DFT results

1. ZrAgAl in P-6m2: r2SCAN density of states within about 0.2 eV of the Fermi level 0.579 states/eV per atom, mean Fermi velocity 4.068 10⁵ m/s, Drude plasma energy (mean over directions) 3.829 eV, Drude plasma energy (in the basal plane) 3.182 eV, Drude plasma energy (along c) 4.871 eV, resistivity times mean free path, ρλ (mean over directions) 15.25 10⁻¹⁶ Ω m²